First-principles data

[r²SCAN] monoclinic Pt4Pd3Zr2 in C2/m, monoclinic: Vzz(Zr) = -3.74 ×10²¹ V/m², ηQ(Zr) = 0.15, magnitude of CQ(Zr) = 15.9 MHz, highest pure quadrupole resonance frequency of zirconium = 4.76 MHz
[r²SCAN] HoFe6Ga6 in Immm: ωp = 3.09 eV, vF,rms = 3.69 ×10⁵ m/s, interconnect figure of merit ρλ = 22.7 ×10⁻¹⁶ Ω m², lowest Drude plasma frequency = 2.51 eV, max. plasma freq. = 3.91 eV, best-axis ρλ = 17.0 ×10⁻¹⁶ Ω m²
[r²SCAN] hexagonal Ni6LaSi4 in P-6m2, hexagonal: Vzz(La) = -4.24 ×10²¹ V/m², ηQ(La) = 0.00, magnitude of CQ(La) = 21.1 MHz, highest pure quadrupole resonance frequency of lanthanum = 4.53 MHz
[r²SCAN+U] Li3Cr3TiO8 in R-3m: computed minimum direct band gap = 2.78 eV
[r²SCAN] monoclinic RuCo2Zr8 in C2/m, monoclinic: enthalpy of formation = -0.2 eV atom⁻¹
[r²SCAN] monoclinic MgY5 in Cm, monoclinic: average partial charge on yttrium by Bader partitioning = 0.20 e, average partial charge on magnesium by Bader partitioning = -0.82 e
[r²SCAN+U] Ba3FeRu2O9 in P63mc: 5d-projected local density of states at the Fermi level per eV per barium atom = 0.021, 3d-projected local density of states at the Fermi level per eV per iron atom = 0.18, 4d-projected local density of states at the Fermi level per eV per ruthenium atom = 0.77, 2p-projected local density of states at the Fermi level per eV per oxygen atom = 0.074
[r²SCAN+U] trigonal MnRaO2 in P3_121, trigonal: mh* (ab plane) = 6.9 mₑ, hole mass parallel to the c-axis = 20 mₑ